Computed values

* bare MgO(100) surface, surface Mg atom (bonded to H and 5 O; level with the adsorbate-free surface's top heavy atom) beside intact adsorbed SiH2(NEt2)2, coverage 0.57 per nm²: PBEsol ΔSCF on r²SCAN+rVV10 geometries (remark: its lab check passed, but had no case like this; its calibration, in a metal, may not carry over) EB(Mg 2p3/2) (adsorbate-free surface E_vac = 0, calibrated to one experimental line) 53.53 eV